crystal; symmetry; case; method; result
Ta2C; P-3m1; Ca migration by the vacancy mechanism, on Ta's site, paired with a vacancy of Ta; r²SCAN; "m_Ca, lowest-energy state 0 Bohr magnetons; defect-induced volume change upon relaxation, lowest-energy state 3.5 Å³; shortest Ca–C interatomic distance in the most stable configuration 2.41 Å; shortest Ca–Ta interatomic distance in the most stable configuration 2.96 Å"
vanadium aluminum carbide (V2AlC); P6_3/mmc; Ca incorporated on the vanadium sublattice; r²SCAN; "μ(Ca) 0 Bohr magnetons; V_rel 13.9 Å³; closest Ca-C contact 2.29 Å; closest Ca-Al contact 2.72 Å; closest Ca-V contact 2.95 Å"